{"formula": "SrRh2P2", "sg": "No. 139", "case": "geometry optimized at the r²SCAN level", "xc": "PBEsol + Boltzmann transport with a constant relaxation time", "remark": "the same calculation in r2SCAN missed its lab check on Hall coefficients for a constant mean free path; the mean Hall coefficient's sign depends on the scattering that is assumed", "ordinary low-field Hall coefficient R_H for B ∥ a at 295 K (negative for electrons) [×10⁻¹⁰ m³/C]": 0.351, "ordinary Hall resistivity per unit field ρ_H/B at 295 K for weak B along c (negative for electron-like conduction) [×10⁻¹⁰ m³/C]": 0.539, "direction-averaged ordinary low-field Hall coefficient R_H at 295 K (negative for electrons) [×10⁻¹⁰ m³/C]": 0.414}
{"formula": "hydroxylated α-Al2O3(0001) surface (15.3 bridging OH nm⁻²)", "case": "reaction O-SiMe3* + AlMe3 → O-AlMe2* + SiMe4 (inhibitor's displacement; following O-H* + SiMe3(NMe2) → O-SiMe3* + HNMe2; the grafted Si is bonded to one O of the surface), 1.37 nm² slab cell", "xc": "RPBE//r²SCAN+rVV10", "remark": "not checked against measurements", "reactant adsorption energy (negative if bound) [eV]": 0.90, "overall reaction energy at the best site found, separated reactants to separated products [eV]": -1.53}
{"formula": "tantalum(III) nitride (TaN)", "sg": "No. 187", "case": "ruthenium diffusing by the vacancy mechanism, substitutional on the N site, paired with V_N", "xc": "PBEsol on r²SCAN geometries", "remark": "the same calculation in r2SCAN missed its lab check; may not be converged with the cell's size", "extrinsic diffusion activation energy (fixed vacancy concentration) [eV]": 1.48}
{"formula": "CaNi2Si2", "sg": "No. 139", "xc": "RPBE + Boltzmann transport", "remark": "the same calculation in r2SCAN missed its lab check", "phonon-limited electrical resistivity along a at 673 K [uOhm cm]": 34.8, "phonon-limited electrical resistivity along c at 673 K [uOhm cm]": 31.2, "ρ_ph,avg at 673 K (average over directions) [uOhm cm]": 33.5}
{"formula": "Nb", "sg": "Im-3m", "case": "Mn on Nb's site at the coherent twin boundary on (112), after sliding sideways from the ideal structure", "xc": "r²SCAN", "remark": "not checked against measurements; the reference site may not be converged", "segregation energy at the site closest to the fault plane (negative = bound) [eV]": -0.082}
{"formula": "amorphous SiO2 with 4.1×10¹⁴ OH/cm²", "case": "reaction O-H* + Mo(PhEt)2 → O-Mo(PhEt)(PhEt·H)* (Mo(PhEt)2 = bis(ethylbenzene)molybdenum) at a full inhibitor layer of trimethoxy(propyl)silane (bound by Si(nPr)(OMe)3 + H* → SiC5H13O2* + CH4O; 2.8 per nm²), less one molecule per cell,, lateral cell area: 1.45 nm²", "xc": "r²SCAN+rVV10", "remark": "an unconfirmed saddle; one patch of a glass that a learned potential made; the slab has a lower form", "Bader charge on the reacting O atom in the transition state [e]": -1.45, "Bader charge on the reacting H atom in the transition state [e]": 0.48, "Bader charge on the reacting Mo atom in the transition state [e]": 1.25, "Bader charge on the reacting C atom in the transition state [e]": -0.15}
{"formula": "gas-phase reaction IrCp(CO)(N2) → IrCp(N2) + CO", "xc": "a collision-limit estimate on r²SCAN-D4//PBE0-D3(BJ)", "remark": "not checked against measurements", "log10 of the upper limit to the high-pressure-limit rate constant (s⁻¹) at 200 °C": -13.0, "log10 of the upper limit to the high-pressure-limit rate constant (s⁻¹) at 300 °C": -7.5, "log10 of the upper limit to the high-pressure-limit rate constant (s⁻¹) at 400 °C": -3.7}
{"formula": "the gas-phase dissociation GeCl3(OCH2CF3)⁺ → GeCl3 + OCH2CF3⁺ (rearranged)", "xc": "ωB97M-V//ωB97X-D3(BJ)", "remark": "not checked against measurements", "reaction energy for dissociation at 0 K [eV]": 0.72}
{"formula": "amorphous InGaZnO4 of low density (4.75 g/cm³)", "case": "O atom (bonded to 3 In at 2.12 to 2.38 Å), defect-free, quenched sample 3", "xc": "r²SCAN", "remark": "such values missed their lab check; a learned potential made the glass", "¹⁷O quadrupolar coupling constant C_Q [MHz]": 5.68, "η (EFG)": 0.35}
{"formula": "SiHN(C(CH3)(NCH(CH3)2))(CH(CH3)2)* decomposition to SiH* and iPr-amd* on CoSi(100) with Co/Si termination", "case": "iPr-amd: N,N'-diisopropylacetamidinate", "xc": "r²SCAN+rVV10//rev-vdW-DF2", "remark": "the same calculation in rev-vdW-DF2 missed its lab check; the slab's lower magnetic state isn't used", "activation energy (E_a) relative to the adsorbed reactant state [eV]": 0.17}
{"formula": "Ru(tmm)(CO)3 adsorbed on Ru(0001) precovered with 3.8 NH per nm²", "case": "1.59 nm² cell, tmm: trimethylenemethane", "xc": "rev-vdW-DF2", "remark": "this method missed its lab check on clean surfaces; an adsorbed state may be short-lived", "adsorbate binding energy (negative = attractive) [eV]": -2.88, "change in adsorption energy relative to the clean surface (positive = weaker binding) [eV]": 0.52}
{"formula": "crystalline Si3Ge (P-4m2) with 7.5×10²⁰ cm⁻³ of In impurities at 6.25% Ge-site occupancy", "case": "neutral dopants arranged periodically in an ordered alloy, fixed undoped r2SCAN cell, without spin-orbit interaction", "xc": "TASK on r²SCAN geometries", "remark": "not checked against measurements", "E_VBM − E_F of the pure host at equal hole concentration with a homogeneous compensating background charge [eV]": 0.317}